formula	space group	system	functional	remark	result
hydroxylated α-cristobalite SiO2(101) (single silanols, 4.9 OH/nm²)	-	reaction O-Mg(C5H5)* + N2H4 → O-Mg(NHNH2)* + CpH (co-reactant's ligand exchange; following O-H* + MgCp2 → O-Mg(C5H5)* + CpH; the grafted Mg is bonded to one O and one OH of the surface), A_cell = 1.63 nm²	HSE06-D3(BJ)//r2SCAN+rVV10 with a ωB97M-V cluster correction	r2SCAN+rVV10 missed its lab check on barriers; a lower path may exist; other bonds change too	reverse barrier (from the adsorbed products) 0.82 eV; overall barrier (largest rise from any state to a later one, desorption included) 1.38 eV
W(110), with half a layer of O in threefold hollows (2×1)	-	Cl atom (in Cl3Ti; bonded to Ti, and to 2 W of the surface) of the adsorbed product of the step TiCl4 → TiCl3* + Cl*, coverage 0.88 per nm²	PBEsol ΔSCF on r2SCAN+rVV10 geometries	not checked against measurements; the product may have lower forms	core-level Cl 2p3/2 binding-energy shift (relative to Cl bonded to Ti in gaseous TiCl4, after adding the adsorbate-free surface's work function) -1.95 eV
EtSH adsorbed on bare amorphous Al2O3	-	molecular adsorption, coverage 0.90 nm⁻²	r2SCAN+rVV10	not checked against measurements; one small patch, and a learned potential made the glass; at best metastable, as a reacted form is lower in r2SCAN+rVV10	adsorption energy (negative if bound) -1.22 eV
Ta2Si	I4/mcm	free-standing 0.48 nm diameter [110] nanowire, 10 atoms per repeat, as Ta6Si4	RPBE on rescaled r2SCAN geometries	not checked against measurements	excess energy over the bulk crystal (0 K, surplus atoms referred to diamond Si) 1.906 eV/atom; excess energy per nominal surface area (0 K, surplus atoms referred to diamond Si) 2.26 J/m²